Calculated properties

| formula | system | method | remark | molecular desorption activation energy from the local Arrhenius slope at 250 °C [eV] | 150 °C rate constant for desorption as the intact molecule, as log10(k/s⁻¹) | 250 °C rate constant for desorption as the intact molecule, as log10(k/s⁻¹) | 350 °C rate constant for desorption as the intact molecule, as log10(k/s⁻¹) |
|---|---|---|---|---|---|---|---|
| aminated m-HfO₂(001) slab carrying bridge-bonded NH₂ (3.8 nm⁻²) and bridge-bonded OH (3.8 nm⁻²) | HfCl4 adsorbed on a full inhibitor layer of aniline (bound by aniline + NH2* → C6H6N* + NH3; 3.8 per nm²), less one molecule per cell,, slab cell with a surface area of 1.06 nm² | transition-state theory on ωB97M-V//r2SCAN+rVV10 | not checked against measurements; the slab has a lower form; with estimated vibrations | 2.38 | -10.0 | -4.6 | -0.9 |